First-principles data

We ran r2SCAN meta-GGA on ordered CsTa₀.₅Nb₀.₅N₂ in I-4 and found that its net spin moment is 0.00 μB/atom.
When uranyl divanadate (U₂V₂O₁₁) in P2₁/c is calculated with r2SCAN meta-GGA, the net spin moment is 0.00 μB/atom.
We ran r²SCAN+rVV10 on GaTeBr in Pnnm and found that its net spin moment is 0.00 μB/atom.
When Mg2Sn3O8 in P63mc is calculated with r2SCAN meta-GGA, the net spin moment is 0.00 μB/atom.
When Ge2MoO6 in P42/mnm is calculated with r²SCAN+U, the net spin moment is 0.00 μB/atom.
We ran r2SCAN meta-GGA on Ta₂Pd₃ in Pmmm and found that its net spin moment is 0.00 μB/atom.
When Ca₂Zr₃O₈ in R-3m is calculated with r2SCAN meta-GGA, the net spin moment is 0.00 μB/atom.
When HfTaN in P4/nmm is calculated with r2SCAN meta-GGA, the net spin moment is 0.00 μB/atom.
We ran r2SCAN meta-GGA on K3Cu3Sb2 in R-3m and found that its net spin moment is 0.00 μB/atom.
When ordered MoGe₁.₅Si₀.₅ in P4mm is calculated with r2SCAN meta-GGA, the net spin moment is 0.00 μB/atom.
We ran r2SCAN meta-GGA on In2GaAlAs4 in Pc and found that its net spin moment is 0.00 μB/atom.
When Ta₂V₄O₉ in P-3c1 is calculated with HSE06 hybrid DFT, the net spin moment is 0.00 μB/atom.